## orthorhombic TiPdSi in Pnma, No. 62
PBEsol results
shear modulus (Hill average): 95.25 GPa
Young's modulus (Hill average): 243.3 GPa
Poisson's ratio (Hill average): 0.277
longitudinal speed of sound in a polycrystal: 6.652 km/s
transverse speed of sound in a polycrystal: 3.692 km/s
elastic Debye temperature: 502.7 K

## triclinic MnAu2Ag6 in P-1, No. 2, uniaxially strained by +1% along [100]
HSE06 results
net magnetic moment: 0.51 μB per atom

## orthorhombic Cd3GeS3Te in Amm2, No. 38, -1.5% (001) biaxial strain
HLE17 results
mean electron effective mass: 0.52 electron masses

## La4PTe3 in R-3m
LDA results
remark: doubtful: it includes the strain energy of another functional's geometry
formation energy: -1.61 eV per atom

## triclinic CuMnGaS3 in P1, No. 1, moments aligned ↑↑↓↓
mBEEF results
largest spin moment on one atom: 4.354 μB
energy relative to the parallel start: -4.554 meV per Mn atom

## monoclinic Ru4CoIr7 in C2, No. 5
HSE06 results
remark: doubtful: it includes the strain energy of another functional's geometry
formation energy: 0.07 eV per atom

## tetragonal O in P4_2/mnm, No. 136, at 2 GPa
r2SCAN+D3(BJ) results
largest spin moment on one atom: 0.831 μB
median energy of the optical transitions: 15.13 eV

## tetragonal RbKCu2C4 in P-4m2, No. 115, at 4 GPa
LDA results
hole mass (harmonic mean over directions): 3.306 m_e

## monoclinic MnCo4Ni in P2/m, No. 10
PBEsol+DMFT results
largest lasting moment of a d shell in the paramagnet: 3.296 μB
largest instantaneous moment of a d shell: 3.515 μB

## double perovskite Cs2ScAgBr6
PBEsol results
volume: 32.0 Å³ per atom

## monoclinic AgMnTiSe4 in C2/m, No. 12, constrained to the AgMnTiS4 lattice
PBEsol results
density of states within about 0.4 eV of the Fermi level: 0.570 states/eV per atom
largest spin moment on one atom: 2.381 μB

## Ba3SiO in Pm-3m, on the lattice of Sr3SiO
PBEsol results
density of states within about 0.2 eV of the Fermi level: 0.274 states/eV per atom

## orthorhombic Hf2V2SiGe in Fmm2, No. 42
MACE-MPA-0 (machine-learned potential) results
volume: 16.3 Å³ per atom

## tetragonal V5RuSi2 in P-4m2, No. 115
HSE06 results
density of states within about 0.2 eV of the Fermi level: 0.361 states/eV per atom

## monoclinic K2Zr2O5 in C2/m, No. 12
TPSS results
remark: doubtful
hole mass (harmonic mean over directions): 3.004 m_e

## PtPd3Ga4 in R3
PBEsol results
calculated band gap: 0.00 eV